Computed values

* NO on Ni(111): optB88-vdW//rev-vdW-DF2 (remark: the same calculation in rev-vdW-DF2 missed its lab check on binding energies) harmonic free energy of adsorption at 10 Pa and 200 °C -1.35 eV, harmonic free energy of adsorption at 10 Pa and 300 °C -1.10 eV, harmonic free energy of adsorption at 10 Pa and 400 °C -0.85 eV
* HCN on Rh(111): rev-vdW-DF2 (remark: this method missed its lab check on binding energies) harmonic free energy of adsorption at 10 Pa and 200 °C -0.31 eV, harmonic free energy of adsorption at 10 Pa and 300 °C -0.06 eV, harmonic free energy of adsorption at 10 Pa and 400 °C 0.19 eV
* SiBr<sub>2</sub>I<sub>2</sub> adsorbed on Si-terminated t-WSi<sub>2</sub>(112): r²SCAN+rVV10//rev-vdW-DF2 (remark: the same calculation in rev-vdW-DF2 missed its lab check on binding energies; an adsorbate has partly split; a pose with a barely broken bond is lower; some starts fell apart, so it may be short-lived) harmonic free energy of adsorption at 10 Pa and 200 °C 0.18 eV, harmonic free energy of adsorption at 10 Pa and 300 °C 0.44 eV, harmonic free energy of adsorption at 10 Pa and 400 °C 0.69 eV
* surface ring cyclo[CH<sub>2</sub>CH<sub>2</sub>CH<sub>2</sub>CH<sub>2</sub>CH<sub>2</sub>CH<sub>2</sub>CH<sub>2</sub>CH<sub>2</sub>] on Si-terminated PtSi(011) (in the setting with b < a < c): optB88-vdW//rev-vdW-DF2 (remark: the same calculation in rev-vdW-DF2 missed its lab check on binding energies) harmonic free energy of adsorption at 10 Pa and 200 °C 0.49 eV, harmonic free energy of adsorption at 10 Pa and 300 °C 0.73 eV, harmonic free energy of adsorption at 10 Pa and 400 °C 0.97 eV
* CoH(PF<sub>3</sub>)<sub>4</sub>(ads) on CoAl(110) with Al/Co termination: rev-vdW-DF2 (remark: this method missed its lab check on binding energies) harmonic free energy of adsorption at 10 Pa and 200 °C 0.84 eV, harmonic free energy of adsorption at 10 Pa and 300 °C 1.11 eV, harmonic free energy of adsorption at 10 Pa and 400 °C 1.38 eV
* SiClI3 adsorbed on Si-terminated hexagonal MoSi2(10-11): r²SCAN+rVV10//rev-vdW-DF2 (remark: the same calculation in rev-vdW-DF2 missed its lab check on binding energies) harmonic free energy of adsorption at 10 Pa and 200 °C 0.64 eV, harmonic free energy of adsorption at 10 Pa and 300 °C 0.91 eV, harmonic free energy of adsorption at 10 Pa and 400 °C 1.18 eV
* TiBr<sub>4</sub>(ads) on TiN(100) with N/Ti termination: optB88-vdW//rev-vdW-DF2 (remark: the same calculation in rev-vdW-DF2 missed its lab check on binding energies) harmonic free energy of adsorption at 10 Pa and 200 °C -2.51 eV, harmonic free energy of adsorption at 10 Pa and 300 °C -2.23 eV, harmonic free energy of adsorption at 10 Pa and 400 °C -1.95 eV
* HMe-amd adsorbed on Si-terminated IrSi(011) (axes b < a < c), HMe-amd: N,N'-dimethylacetamidine: RPBE//rev-vdW-DF2 (remark: the same calculation in rev-vdW-DF2 missed its lab check on binding energies) harmonic free energy of adsorption at 10 Pa and 200 °C 0.25 eV, harmonic free energy of adsorption at 10 Pa and 300 °C 0.53 eV, harmonic free energy of adsorption at 10 Pa and 400 °C 0.81 eV
* C<sub>2</sub>H<sub>4</sub> on N-terminated ε-TaN(10-11): optB88-vdW//rev-vdW-DF2 (remark: the same calculation in rev-vdW-DF2 missed its lab check on binding energies) harmonic free energy of adsorption at 10 Pa and 200 °C -0.84 eV, harmonic free energy of adsorption at 10 Pa and 300 °C -0.59 eV, harmonic free energy of adsorption at 10 Pa and 400 °C -0.35 eV
* CH<sub>3</sub>I(ads) on CoSi(100) with Co/Si termination: r²SCAN+rVV10//rev-vdW-DF2 (remark: the same calculation in rev-vdW-DF2 missed its lab check on binding energies; the slab's lower magnetic state isn't used) harmonic free energy of adsorption at 10 Pa and 200 °C -0.01 eV, harmonic free energy of adsorption at 10 Pa and 300 °C 0.22 eV, harmonic free energy of adsorption at 10 Pa and 400 °C 0.44 eV
* CH<sub>3</sub>C(CH<sub>2</sub>)CH<sub>3</sub>(ads) on NiAl(110) with Al/Ni termination: r²SCAN+rVV10//rev-vdW-DF2 (remark: the same calculation in rev-vdW-DF2 missed its lab check on binding energies) harmonic free energy of adsorption at 10 Pa and 200 °C 0.60 eV, harmonic free energy of adsorption at 10 Pa and 300 °C 0.82 eV, harmonic free energy of adsorption at 10 Pa and 400 °C 1.05 eV
* CH<sub>3</sub>N(CH<sub>3</sub>)CH<sub>2</sub>C(CH<sub>3</sub>)O* on the Ni-terminated δ-Ni<sub>2</sub>Si(100) surface (axes b < a < c): rev-vdW-DF2 (remark: this method missed its lab check on binding energies) harmonic free energy of adsorption at 10 Pa and 200 °C -0.43 eV, harmonic free energy of adsorption at 10 Pa and 300 °C -0.11 eV, harmonic free energy of adsorption at 10 Pa and 400 °C 0.20 eV
* WF<sub>6</sub> on W(110): optB88-vdW//rev-vdW-DF2 (remark: the same calculation in rev-vdW-DF2 missed its lab check on binding energies; an adsorbed state has a lower form, perhaps behind a barrier; some starts fell apart, so it may be short-lived) harmonic free energy of adsorption at 10 Pa and 200 °C -0.18 eV, harmonic free energy of adsorption at 10 Pa and 300 °C 0.05 eV, harmonic free energy of adsorption at 10 Pa and 400 °C 0.28 eV
* Ru(CH2CHCHCH2)(PhEt) adsorbed on Ru(0001), PhEt: ethylbenzene: r²SCAN+rVV10//rev-vdW-DF2 (remark: the same calculation in rev-vdW-DF2 missed its lab check on binding energies) harmonic free energy of adsorption at 10 Pa and 200 °C -2.57 eV, harmonic free energy of adsorption at 10 Pa and 300 °C -2.28 eV, harmonic free energy of adsorption at 10 Pa and 400 °C -1.98 eV
* SiCl<sub>3</sub>CH<sub>2</sub>CHCH<sub>2</sub> on MnP-type RhSi(011), Si-terminated, in the b < a < c axis setting: r²SCAN+rVV10//rev-vdW-DF2 (remark: the same calculation in rev-vdW-DF2 missed its lab check on binding energies) harmonic free energy of adsorption at 10 Pa and 200 °C 0.25 eV, harmonic free energy of adsorption at 10 Pa and 300 °C 0.56 eV, harmonic free energy of adsorption at 10 Pa and 400 °C 0.87 eV
* SiH3I adsorbed on Si/Ti-terminated Ti5Si3(0001): r²SCAN+rVV10//rev-vdW-DF2 (remark: the same calculation in rev-vdW-DF2 missed its lab check on binding energies; run without spin, with rev-vdW-DF2's change with spin added; the program warned about an electronic state; an adsorbate has partly split) harmonic free energy of adsorption at 10 Pa and 200 °C -1.73 eV, harmonic free energy of adsorption at 10 Pa and 300 °C -1.47 eV, harmonic free energy of adsorption at 10 Pa and 400 °C -1.21 eV
* HCHO adsorbate on Al-terminated γ-TiAl (110): optB88-vdW//rev-vdW-DF2 (remark: the same calculation in rev-vdW-DF2 missed its lab check on binding energies) harmonic free energy of adsorption at 10 Pa and 200 °C -0.92 eV, harmonic free energy of adsorption at 10 Pa and 300 °C -0.65 eV, harmonic free energy of adsorption at 10 Pa and 400 °C -0.39 eV
* Al(C<sub>2</sub>H<sub>5</sub>)Cl<sub>2</sub> adsorbed on the Al-terminated Al<sub>3</sub>Ta(110) surface: rev-vdW-DF2 (remark: this method missed its lab check on binding energies) harmonic free energy of adsorption at 10 Pa and 200 °C -0.70 eV, harmonic free energy of adsorption at 10 Pa and 300 °C -0.42 eV, harmonic free energy of adsorption at 10 Pa and 400 °C -0.15 eV
* C2H2 adsorbed on Si-terminated TiSi(210) (axes b < c < a): r²SCAN+rVV10//rev-vdW-DF2 (remark: the same calculation in rev-vdW-DF2 missed its lab check on binding energies) harmonic free energy of adsorption at 10 Pa and 200 °C -1.45 eV, harmonic free energy of adsorption at 10 Pa and 300 °C -1.19 eV, harmonic free energy of adsorption at 10 Pa and 400 °C -0.93 eV
* AlCp adsorbed on Al/Ir-terminated IrAl(110): RPBE//rev-vdW-DF2 (remark: the same calculation in rev-vdW-DF2 missed its lab check on binding energies) harmonic free energy of adsorption at 10 Pa and 200 °C -1.41 eV, harmonic free energy of adsorption at 10 Pa and 300 °C -1.16 eV, harmonic free energy of adsorption at 10 Pa and 400 °C -0.92 eV
* IrF<sub>4</sub> on Ir(211): RPBE//rev-vdW-DF2 (remark: the same calculation in rev-vdW-DF2 missed its lab check on binding energies; some starts fell apart, so it may be short-lived) harmonic free energy of adsorption at 10 Pa and 200 °C -0.92 eV, harmonic free energy of adsorption at 10 Pa and 300 °C -0.66 eV, harmonic free energy of adsorption at 10 Pa and 400 °C -0.40 eV
* SiH3OH adsorbed on Si-terminated Mo5Si3(110): optB88-vdW//rev-vdW-DF2 (remark: the same calculation in rev-vdW-DF2 missed its lab check on binding energies) harmonic free energy of adsorption at 10 Pa and 200 °C 0.01 eV, harmonic free energy of adsorption at 10 Pa and 300 °C 0.26 eV, harmonic free energy of adsorption at 10 Pa and 400 °C 0.52 eV
* MoOI<sub>4</sub> adsorbed on the Si-terminated Mo<sub>3</sub>Si(110) surface: optB88-vdW//rev-vdW-DF2 (remark: the same calculation in rev-vdW-DF2 missed its lab check on binding energies) harmonic free energy of adsorption at 10 Pa and 200 °C -2.73 eV, harmonic free energy of adsorption at 10 Pa and 300 °C -2.43 eV, harmonic free energy of adsorption at 10 Pa and 400 °C -2.13 eV
* RuCl₄/RuAl(100) (Al-terminated): rev-vdW-DF2 (remark: this method missed its lab check on binding energies) harmonic free energy of adsorption at 10 Pa and 200 °C -5.41 eV, harmonic free energy of adsorption at 10 Pa and 300 °C -5.12 eV, harmonic free energy of adsorption at 10 Pa and 400 °C -4.84 eV
* SiHF3 adsorbed on Mo(111): r²SCAN+rVV10//rev-vdW-DF2 (remark: the same calculation in rev-vdW-DF2 missed its lab check on binding energies; some starts fell apart, so it may be short-lived) harmonic free energy of adsorption at 10 Pa and 200 °C 0.61 eV, harmonic free energy of adsorption at 10 Pa and 300 °C 0.83 eV, harmonic free energy of adsorption at 10 Pa and 400 °C 1.04 eV
* CH<sub>3</sub>OH on Co(0001): optB88-vdW//rev-vdW-DF2 (remark: the same calculation in rev-vdW-DF2 missed its lab check on binding energies) harmonic free energy of adsorption at 10 Pa and 200 °C 0.55 eV, harmonic free energy of adsorption at 10 Pa and 300 °C 0.78 eV, harmonic free energy of adsorption at 10 Pa and 400 °C 1.00 eV
* HCHO adsorbed on the Si-terminated NbSi<sub>2</sub>(10-12) surface: optB88-vdW//rev-vdW-DF2 (remark: the same calculation in rev-vdW-DF2 missed its lab check on binding energies; the surface itself rearranges) harmonic free energy of adsorption at 10 Pa and 200 °C -0.64 eV, harmonic free energy of adsorption at 10 Pa and 300 °C -0.37 eV, harmonic free energy of adsorption at 10 Pa and 400 °C -0.11 eV
* SiH<sub>3</sub>Cl on the Si-terminated C49-TiSi<sub>2</sub>(021) surface (a < c < b): rev-vdW-DF2 (remark: this method missed its lab check on binding energies) harmonic free energy of adsorption at 10 Pa and 200 °C 0.76 eV, harmonic free energy of adsorption at 10 Pa and 300 °C 0.99 eV, harmonic free energy of adsorption at 10 Pa and 400 °C 1.22 eV
* CH<sub>2</sub>CNH(ads) on HfN(100) with Hf/N termination: rev-vdW-DF2 (remark: this method missed its lab check on binding energies) harmonic free energy of adsorption at 10 Pa and 200 °C -1.15 eV, harmonic free energy of adsorption at 10 Pa and 300 °C -0.87 eV, harmonic free energy of adsorption at 10 Pa and 400 °C -0.59 eV
* cyclo[C(CH3)(SiH3)CHCHCHCH] adsorbed on Sc/Si-terminated ScSi(010) (axes c < a < b): r²SCAN+rVV10//rev-vdW-DF2 (remark: the same calculation in rev-vdW-DF2 missed its lab check on binding energies; the program warned about an electronic state) harmonic free energy of adsorption at 10 Pa and 200 °C -0.87 eV, harmonic free energy of adsorption at 10 Pa and 300 °C -0.57 eV, harmonic free energy of adsorption at 10 Pa and 400 °C -0.28 eV
* Al(CH3CH(CH2)CH3)2(dmap) adsorbed on Al-terminated θ-CuAl2(001), dmap: 1-dimethylamino-2-propoxide: optB88-vdW//rev-vdW-DF2 (remark: the same calculation in rev-vdW-DF2 missed its lab check on binding energies) harmonic free energy of adsorption at 10 Pa and 200 °C -0.46 eV, harmonic free energy of adsorption at 10 Pa and 300 °C -0.15 eV, harmonic free energy of adsorption at 10 Pa and 400 °C 0.15 eV
* Al(Me-amd)(C<sub>2</sub>H<sub>5</sub>)<sub>2</sub> on Al<sub>3</sub>Sc(111), mixed Al/Sc termination, Me-amd: N,N'-dimethylacetamidinate: rev-vdW-DF2 (remark: this method missed its lab check on binding energies) harmonic free energy of adsorption at 10 Pa and 200 °C 0.24 eV, harmonic free energy of adsorption at 10 Pa and 300 °C 0.59 eV, harmonic free energy of adsorption at 10 Pa and 400 °C 0.93 eV